Simulation summary

(001)-oriented polar orthorhombic Hf0.5Zr0.5O2 (space group Pca2_1) between short-circuited carbon-terminated TaC(111) electrodes, 8 cation planes thick, ordered alloy, rock-salt TaC strained to fit the film, single domain, polarization counted from cubic fluorite, at the interface that the polarization points toward by r2SCAN+rVV10 (remark: not checked against measurements; an electrode reconstructed; an interface reacted; the film reconstructed here) => areal density of contacts from the film's O to the electrode's C 2.5 per nm², shortest length of contacts from the film's O to the electrode's C 1.37 Å, mean length of contacts from the film's O to the electrode's C 1.37 Å, areal density of contacts from the film's O to the electrode's Ta 7.6 per nm², shortest length of contacts from the film's O to the electrode's Ta 2.06 Å, mean length of contacts from the film's O to the electrode's Ta 2.09 Å